A surface Ti atom (bonded to 5 N, and to Si of the adsorbate; level with the adsorbate-free surface's top heavy atom) beside reacted SiH2Cl2 (split into ClH2Si (on Ti) and Cl (on Ti)) on clean TiN(100) surface (0.86 nm⁻² coverage) was studied in r²SCAN ΔSCF on r²SCAN+rVV10 geometries (remark: its lab check passed, but had no case like this; other products may be lower), where its EB(Ti 2p3/2) − EB(substrate Ti 2p3/2) equals 0.08 eV, its initial-state contribution to the Ti 2p3/2 core-level shift relative to the substrate peak equals 0.03 eV and its Ti 2p3/2 core-level shift from the substrate line (final-state part only) equals 0.05 eV.
A surface Ti atom (bonded to H and 8 Si, and to C of the adsorbate; level with the adsorbate-free surface's top heavy atom) beside reacted Ta(NMe2)5 (split into C8H24N4Ta (on Si and Ti) and C2H6N (on Ti)) on clean (001) face of TiSi2 in the C54 structure (0.64 nm⁻² coverage) was studied in r²SCAN ΔSCF on r²SCAN+rVV10 geometries (remark: its lab check passed, but had no case like this; the thin slab distorts; the surface is metastable, as it has a lower form; other products may be lower), where its EB(Ti 2p3/2) − EB(substrate Ti 2p3/2) equals 0.41 eV, its initial-state contribution to the Ti 2p3/2 core-level shift relative to the substrate peak equals 0.74 eV and its Ti 2p3/2 core-level shift from the substrate line (final-state part only) equals -0.33 eV.